{"compound": "Al8FeRu3Ti4", "space_group": "P-43m, no. 215", "method": "HSE06", "formation energy from the elements [eV per atom]": -0.54}
{"compound": "FeHgO", "space_group": "C2/m, no. 12", "method": "PBEsol", "formation energy from the elements [eV per atom]": -0.48}
{"compound": "AlBaGa", "space_group": "P4/nmm, no. 129", "method": "rSCAN", "remark": "doubtful: it includes the strain energy of another functional's geometry", "formation energy from the elements [eV per atom]": -0.46}
{"compound": "Al2Cu4Ni", "space_group": "Cm, no. 8", "method": "r²SCAN", "formation energy from the elements [eV per atom]": -0.21}
{"compound": "BaBiBrCa", "space_group": "R-3m, no. 166", "method": "r²SCAN", "formation energy from the elements [eV per atom]": -1.71}
{"compound": "GaIr2Ta", "space_group": "I4/mmm, no. 139", "method": "HSE06", "remark": "doubtful: it includes the strain energy of another functional's geometry", "formation energy from the elements [eV per atom]": -0.80}
{"compound": "Sc6Zr2Ag", "space_group": "P-62m", "method": "WC", "remark": "doubtful: it includes the strain energy of another functional's geometry", "formation energy from the elements [eV per atom]": -0.07}
{"compound": "Ag2InZr", "space_group": "P4mm, no. 99", "method": "HSE06", "remark": "doubtful: it includes the strain energy of another functional's geometry", "formation energy from the elements [eV per atom]": -0.11}